tetragonal Li₄PoTe (space group No. 123) by r²SCAN → average electronic part of the relative permittivity 4.904, isotropically averaged refractive index n(λ → ∞) 2.215, refractive index difference ne − no -0.003
trigonal K₂NaTa₃O₉ (space group No. 164) by PBEsol → average electronic part of the relative permittivity 5.370, isotropically averaged refractive index n(λ → ∞) 2.317, refractive index difference ne − no -0.001
trigonal RbCsPtC₂ (space group No. 156) by PBEsol (remark: doubtful) → average electronic part of the relative permittivity 7.921, isotropically averaged refractive index n(λ → ∞) 2.814
β-CuCNS (space group No. 186), -0.5% biaxial strain in the (10-10) plane by r²SCAN+D3(BJ)-ATM → average electronic part of the relative permittivity 4.597, isotropically averaged refractive index n(λ → ∞) 2.144
Cs2Rb2NaAg3S4 (space group Fmm2), on the lattice of Cs2Rb2K3NaS4 by PBEsol (remark: doubtful) → average electronic part of the relative permittivity 5.208, isotropically averaged refractive index n(λ → ∞) 2.282
monoclinic CsAlSe₂ (space group No. 15) by r²SCAN+D3(BJ)-ATM → average electronic part of the relative permittivity 3.630, isotropically averaged refractive index n(λ → ∞) 1.905
Mg5SeS2Te2 (space group Imm2) by PBEsol → average electronic part of the relative permittivity 5.039, isotropically averaged refractive index n(λ → ∞) 2.245
Ba2NF (space group R-3m), +0.8% biaxial strain in the (0001) plane by r²SCAN (remark: doubtful) → average electronic part of the relative permittivity 4.827, isotropically averaged refractive index n(λ → ∞) 2.197
trigonal MgZn₅Te₆ (space group No. 156), +1.6% biaxial strain in the (10-10) plane by PBEsol (remark: doubtful) → average electronic part of the relative permittivity 8.428, isotropically averaged refractive index n(λ → ∞) 2.903
rhombohedral ZnAlInTiO₆ (space group No. 146) by PBEsol → average electronic part of the relative permittivity 4.996, isotropically averaged refractive index n(λ → ∞) 2.235, refractive index difference ne − no -0.147
tetragonal AuGaSe₂ (space group No. 121) by r²SCAN+D3(BJ) → average electronic part of the relative permittivity 7.293, isotropically averaged refractive index n(λ → ∞) 2.701
cubic KSrRhH₆ (space group No. 216), +3% biaxial strain in the (110) plane, other dimensions held by HLE16 → average electronic part of the relative permittivity 3.105, isotropically averaged refractive index n(λ → ∞) 1.762
orthorhombic Ca₂Y₂AgAuTe₆ (space group No. 38), -1% biaxial strain in the (001) plane by PBEsol (remark: doubtful) → average electronic part of the relative permittivity 11.63, isotropically averaged refractive index n(λ → ∞) 3.411
wurtzite CdSe (space group P63mc), +0.75% uniaxial strain along [11-20] by r²SCAN (remark: doubtful) → average electronic part of the relative permittivity 6.406, isotropic average of the lattice thermal conductivity tensor at 300 K 7.895 W/mK, phonon thermal conductivity perpendicular to the c-axis at 300 K 7.808 W/mK, lattice thermal conductivity in the c direction at 300 K 8.069 W/mK, lattice thermal conductivity (κxx + κyy + κzz)/3 at 300 K with one isotope per element 8.081 W/mK, isotropically averaged refractive index n(λ → ∞) 2.531 [expt.: CdSe (hexagonal, P63mc): thermal conductivity = 6.9 W/(m K) (single crystal, along c, undoped); unstrained CdSe (P63mc): electronic permittivity = 6, refractive index = 2.42 (beyond 8 um); unstrained CdSe (hexagonal, point group 6mm, P63mc): thermal conductivity = 6.2 W/(m K) (single crystal, in the basal plane, 293 K); unstrained CdSe (wurtzite, P63mc): thermal conductivity = 0.09 W/(cm K) (300 K)]
tetragonal Rb₂TeBr₅Cl (space group No. 79) by r²SCAN+D3(BJ)-ATM → average electronic part of the relative permittivity 3.641, isotropically averaged refractive index n(λ → ∞) 1.908, refractive index difference ne − no -0.064
monoclinic K₃RbGe₂As₄ (space group No. 8) by PBEsol (remark: doubtful) → average electronic part of the relative permittivity 7.192, isotropically averaged refractive index n(λ → ∞) 2.682